According to r2SCAN, a (0001)-oriented iridium surface [P63/mmc] (15.5 Å thick film) has a workfunction of 5.61 eV. In experiments on Ir (phase not stated), the work function is 5.4 eV (zero-temperature intercept of linear fit in T). According to HISS, the (010) surface plane of Ca-Mg-Rh compound CaMg2Rh [Pnma] (7.8 Å thick film) has a workfunction of 3.15 eV.